First-principles data

When an O atom (bonded to 2 Ga and 2 Zn; 3.17 Å from the defect) at an O vacancy holding one H (charge -1; as H on metal; the missing O was bonded to 1 In and 3 Ga; nearest metals Ga at 2.0 Å, Ga at 2.2 Å, Ga at 2.5 Å, In at 2.5 Å and In at 2.9 Å) in am-InGaZnO4 is calculated with HSE06 on r2SCAN geometries (remark: such values missed their lab check; a learned potential made the glass; metals trap two of the electrons, and in HSE06 such forms are almost never as stable as charge +1), the ¹⁷O quadrupole coupling constant (C_Q) is -4.32 MHz.